Calculated properties

DFT (r2SCAN) gives a (111) slab of GaIrRuZr [F4̄3m] (outermost layer a half layer of Ru, subsurface Zr and, on the other side, outermost layer a half layer of Ru, subsurface Ga) an average surface energy of 2.64 J/m² and a directionally averaged mean tensile surface stress f of 2.6 N/m. r2SCAN+rVV10 predicts that the (10-11) surface of InCr3VTe8 [R3m] (ending in Cr over 3 Te and, on the other side, ending in In over 4 Te) has an average surface energy of 0.53 J/m² and a directionally averaged mean tensile surface stress f of 0.2 N/m.